formula & system & functional & remark & E$_{seg}$(La) relative to mid-slab sites (negative if the segregated site is preferred) [eV per La] \\
\hline
unsupported ($\bar{1}$11) nanosheet comprising 6 cationic layers of m-ZrO$_2$ (P21/c) & 2×1 cell, bare, 2 La on Zr sites and 1 O vacancy per 89 Å² cell, dopants in the outermost cation layer & one-shot HSE06 on r2SCAN+rVV10 orbitals and geometries & the same calculation in r2SCAN+rVV10 missed its lab check & -1.696 \\